DFT (r2SCAN) run on regular Si-Si bond with added NH near the interface of SiO2 on relaxed Si0.25Ge0.75(001), 0.7 Å from interface 2 on the Si0.25Ge0.75 side (remark: one site in one model; a lower structure may be missing; not checked against measurements) finished: passivation reaction energy (negative if exothermic) exchanging atoms with N2 molecules and H2 molecules (Fermi level at mid-gap of Si0.25Ge0.75) = -1.39 eV, passivation reaction energy (negative if exothermic) from NH3, releasing H2 (Fermi level at mid-gap of Si0.25Ge0.75) = -0.40 eV
HISS run on V_O with NH added, near the amorphous HfO2/amorphous In2O3 interface, at a depth of 0.0 Å in amorphous HfO2 from interface 1 (remark: one site in one model; a lower state of another sort isn't counted; a lower structure may be missing; the passivant doesn't stay bonded at the defect; the defect moves or rebonds away from this site; its depth differs with its charge; not checked against measurements) finished: passivation reaction energy (negative if exothermic) exchanging atoms with N2 molecules and H2 molecules (Fermi level at mid-gap of amorphous In2O3) = -1.25 eV, passivation reaction energy (negative if exothermic) from NH3, releasing H2 (Fermi level at mid-gap of amorphous In2O3) = -0.02 eV
HISS run on an O vacancy with added NH near the interface of SiO2 on the polar faces of GaN, 0.7 Å into the amorphous SiO2 from interface 1, the Ga face, (0001), of GaN against SiO2 (remark: one site in one model; not checked against measurements) finished: passivation reaction energy (negative if exothermic) exchanging atoms with N2 molecules and H2 molecules (Fermi level at mid-gap of GaN) = -2.66 eV, passivation reaction energy (negative if exothermic) from NH3, releasing H2 (Fermi level at mid-gap of GaN) = -1.44 eV
hybrid DFT (HSE06) run on V_O with NH added, near the amorphous SiO2/amorphous InGaZnO4 interface, at a depth of 6.4 Å in amorphous InGaZnO4 from interface 1 (remark: one site in one model; a nearby site is lower; a lower state of another sort isn't counted; a lower structure may be missing; the passivant doesn't stay bonded at the defect; includes a wider rearrangement of the stack; an unsure charge correction; not checked against measurements) finished: passivation reaction energy (negative if exothermic) exchanging atoms with N2 molecules and H2 molecules (Fermi level at mid-gap of amorphous InGaZnO4) = -0.79 eV, passivation reaction energy (negative if exothermic) from NH3, releasing H2 (Fermi level at mid-gap of amorphous InGaZnO4) = 0.32 eV
HISS run on Si dangling bond (backed by two Si and one O) with added NH2 near the interface of La-doped HfO2/SiO2 on Si(001), 0.4 Å into the silicon from its lower (001) interface with SiO2 (interface 4) (remark: one site in one model; the site was built around H, so may be tight; a lower structure may be missing; its depth differs with its charge; not checked against measurements) finished: passivation reaction energy (negative if exothermic) exchanging atoms with N2 molecules and H2 molecules (Fermi level at mid-gap of Si) = -3.11 eV, passivation reaction energy (negative if exothermic) from NH3, releasing 1/2 H2 (Fermi level at mid-gap of Si) = -1.88 eV